r2SCAN+rVV10 gives the etch step Br2(g) → Br (on 1 Ga) + Br (on 1 N) (Br2 breaking its Br-Br bond) on clean GaN(10-10) surface (0.99 nm² cell) (remark: charges from the smooth valence density) a q_Bader(reacting Ga) at the TS of 1.55 e and a q_Bader(reacting N) at the TS of -1.53 e.